At the r2SCAN+rVV10//rev-vdW-DF2 level, HCHO(ads) → HCO(ads) + H(ads) on Me-amd-precovered (3.1 nm⁻²) Ru(0001) (1.59 nm² cell, Me-amd: N,N'-dimethylacetamidinate) (remark: the same calculation in rev-vdW-DF2 missed its lab check on clean surfaces' barriers; the clean surface's cell may differ in width) shows a TS energy shift, covered minus clean surface, gas-referenced of 0.16 eV. According to RPBE//rev-vdW-DF2, the reaction Ir(CH2CHCH2)3* + H* → Ir(CH2CHCH2)2* + CH3CHCH2* on Ir(211) precovered with 5.5 H per nm² (supercell area of 1.82 nm²) (remark: only an estimate, as no saddle converged; the clean surface's cell may differ in width; the clean surface's value is doubtful) has a TS energy shift, covered minus clean surface, gas-referenced of 2.02 eV. According to optB88-vdW//rev-vdW-DF2, the surface reaction (CH3)2NNH2* → N(CH3)2* + NH2* on Mo(110) precovered with 2.3 (Cp)/nm² (supercell area of 1.75 nm²) (remark: the same calculation in rev-vdW-DF2 missed its lab check on clean surfaces' barriers; the clean surface's cell may differ in width) has a TS energy shift, covered minus clean surface, gas-referenced of 0.48 eV. At the RPBE//rev-vdW-DF2 level, the reaction Rh(EtCp)(cod)* → Rh(cyclo[C(CHCH3)CHCHCHCH])(cod)* + H* on Rh(111) precovered with 5.7 NH per nm² (1.57 nm² cell, cod: 1,5-cyclooctadiene) (remark: it binds differently on the clean surface) shows a TS energy shift, covered minus clean surface, gas-referenced of 1.63 eV.